Computed values

aluminum–tin neutral-atom pair in isolation, lowest electronic state found, unrestricted calculation by scalar-relativistic r²SCAN => Nα − Nβ at R = 1.2 Å 1, Nα − Nβ at R = 1.3 Å 1, Nα − Nβ at R = 1.4 Å 1, Nα − Nβ at R = 1.5 Å 1, Nα − Nβ at R = 1.6 Å 1, Nα − Nβ at R = 1.8 Å 1
argon–iron neutral-atom pair in isolation, lowest electronic state found, unrestricted calculation by scalar-relativistic CCSD(T) (remark: unlike r2SCAN's) => Nα − Nβ at R = 1.6 Å 4
fluorine–rubidium neutral-atom pair in isolation, lowest electronic state found, unrestricted calculation by scalar-relativistic r²SCAN => Nα − Nβ at R = 1 Å 0.00, Nα − Nβ at R = 1.1 Å 0.00, Nα − Nβ at R = 1.2 Å 0.00, Nα − Nβ at R = 1.3 Å 0.00, Nα − Nβ at R = 1.4 Å 0.00, Nα − Nβ at R = 1.5 Å 0.00
boron–niobium neutral-atom pair in isolation, lowest electronic state found, unrestricted calculation by scalar-relativistic ωB97M-V (remark: unlike r2SCAN's) => Nα − Nβ at R = 0.7 Å 2, Nα − Nβ at R = 0.8 Å 2, Nα − Nβ at R = 0.9 Å 2, Nα − Nβ at R = 1.2 Å 0.00, Nα − Nβ at R = 1.3 Å 0.00, Nα − Nβ at R = 1.4 Å 0.00